Calculated properties

With r2SCAN+rVV10, we obtain for AlAs(110) (F-43m) grown on Ga2AsP(100) (P-4m2) [zincblende (110)] (remark: not checked against measurements) a VBO (AlAs relative to Ga2AsP) of -0.30 eV and a CBO (AlAs relative to Ga2AsP) of -0.02 eV.
With r2SCAN+rVV10 with HSE06 band edges, we obtain for Sr2Ta2O7(010) (Cmcm) grown on Tb2O2Te(103) (I4/mmm) (remark: 4f levels left out) a VBO (Sr2Ta2O7 relative to Tb2O2Te) of -3.88 eV and a CBO (Sr2Ta2O7 relative to Tb2O2Te) of -1.29 eV.